Calculated properties

With BEEF-vdW, we obtain for AlPtSr₂ (R3m) (-2% uniaxial strain along [11-20]) a mean atomic volume of 34 A^3/atom.
Calculations on NaBC (P6₃/mmc) (-3% biaxial strain in the (0001) plane) with GGA-PBEsol yield a calculated smallest valence-to-conduction band gap at the same k-point of 0.324 eV.